Simulation summary

Compound	Symmetry	System	Functional	Calculated band gap [eV]
MoRuSi	#216	-	GGA-PBE	0.00
Ru₂Ni	#225	-	RPBE	0.00
LaAgO₂	#166	-2% [0001] uniaxial strain	HSE06@PBE	4.18
Rb₂PbO₂	#19	-	r²SCAN	2.77